First-principles data

amorphous Si3N4 with 4.3 NH2 and 4.3 NH per nm², surface N atom (bonded to 2 Si, and to O of the adsorbate; 1.7 Å below the adsorbate-free surface's top heavy atom) beside intact adsorbed RuO4, coverage 0.86 per nm² by r2SCAN+rVV10 (remark: one small patch, and a learned potential made the glass; the surface is metastable, as it has a lower form; a bond of the surface opens) -> min. N-Si bond distance 1.75 Å, max. N-Si bond distance 1.76 Å, N–O bond length to the adsorbate 1.42 Å